DFT results

Crystal & System & Functional & Remark & Result \\
\hline
amorphous InGaZnO4 (cooled at 270 K/ps) & O atom (bonded to 2 In and 1 Ga; 3.71 Å from the defect) at an O vacancy (charge 0; the missing O was bonded to 2 In and 2 Zn; nearest metals Zn at 1.7 Å, In at 1.9 Å, In at 2.1 Å, Zn at 2.6 Å and Zn at 3.2 Å) & HSE06 on r2SCAN geometries & such values missed their lab check; a learned potential made the glass & oxygen-17 quadrupolar coupling C_Q 5.64 MHz \\
amorphous form of Ga2O3 & O atom (bonded to 3 Ga; 3.94 Å from the defect) at interstitial H (charge +1; as a hydroxyl; nearest metals Ga at 2.5 Å, Ga at 2.6 Å, Ga at 2.9 Å, Ga at 3.0 Å and Ga at 3.3 Å) & r²SCAN & such values missed their lab check; a learned potential made the glass & oxygen-17 quadrupolar coupling C_Q 5.45 MHz; quadrupolar asymmetry parameter ηQ 0.33 \\
amorphous In-Ga-Zn oxide (In:Ga:Zn = 1:1:2) & O atom (bonded to 1 In, 1 Ga and 2 Zn; 3.88 Å from the defect) at an O vacancy (charge +2; the missing O was bonded to 2 Ga and 1 Zn; nearest metals Ga at 1.7 Å, Zn at 1.9 Å, Ga at 1.9 Å, Zn at 3.3 Å and In at 3.3 Å) & LAK on r2SCAN geometries & such values missed their lab check; a learned potential made the glass; the structure isn't a minimum in HSE06; includes a lasting rearrangement of the glass & oxygen-17 quadrupolar coupling C_Q 2.75 MHz \\
a-In–Ga–Zn–O with cation ratio In:Ga:Zn = 1:3:6 & O atom (bonded to 1 In, 1 Ga and 1 Zn; 1.74 Å from the defect) at interstitial H (charge +1; as a hydroxyl; nearest metals Ga at 2.3 Å, Zn at 2.5 Å, In at 2.6 Å, In at 2.9 Å and Ga at 2.9 Å) & HSE06 on r2SCAN geometries & such values missed their lab check; a learned potential made the glass; the sign means little, as η is near 1 & oxygen-17 quadrupolar coupling C_Q 4.60 MHz \\
a-In–Ga–Zn–O with cation ratio In:Ga:Zn = 2:1:1 & O atom (bonded to 2 In and 1 Zn; 2.90 Å from the defect) at an O vacancy holding two H (charge 0; as two H on metals; the missing O was bonded to 2 Ga and 1 Zn; nearest metals Ga at 1.9 Å, Zn at 1.9 Å, Ga at 2.2 Å, Ga at 2.8 Å and In at 3.6 Å) & r²SCAN & such values missed their lab check; a learned potential made the glass; includes a lasting rearrangement of the glass & oxygen-17 quadrupolar coupling C_Q 5.63 MHz; quadrupolar asymmetry parameter ηQ 0.32 \\
In-Zn-O in the amorphous phase (In:Zn at. ratio 1:2) & O atom (bonded to 1 In and 2 Zn; 1.80 Å from the defect) at interstitial H (charge +1; as a hydroxyl; nearest metals Zn at 2.3 Å, In at 2.6 Å, In at 2.8 Å, In at 2.9 Å and Zn at 3.2 Å) & LAK on r2SCAN geometries & such values missed their lab check; a learned potential made the glass & oxygen-17 quadrupolar coupling C_Q 3.83 MHz \\
In-Ga-O in the amorphous phase (In:Ga at. ratio 1:1) & O atom (bonded to 3 In and 1 Ga; 2.66 Å from the defect) at an O vacancy holding one H (charge +1; as H on metal; the missing O was bonded to 1 In and 3 Ga; nearest metals Ga at 1.8 Å, In at 2.0 Å, Ga at 2.5 Å, Ga at 2.7 Å and Ga at 3.0 Å) & r²SCAN & such values missed their lab check; a learned potential made the glass & oxygen-17 quadrupolar coupling C_Q 2.33 MHz; quadrupolar asymmetry parameter ηQ 0.62 \\
Ga-Zn-O in the amorphous phase (Ga:Zn at. ratio 1:2) & O atom (bonded to 2 Ga and 2 Zn; 3.59 Å from the defect) at interstitial H (charge +1; as a hydroxyl; nearest metals Ga at 2.4 Å, Zn at 2.5 Å, Zn at 2.5 Å, Zn at 2.6 Å and Zn at 2.8 Å) & r²SCAN & such values missed their lab check; a learned potential made the glass; includes a lasting rearrangement of the glass & oxygen-17 quadrupolar coupling C_Q -3.15 MHz; quadrupolar asymmetry parameter ηQ 0.55 \\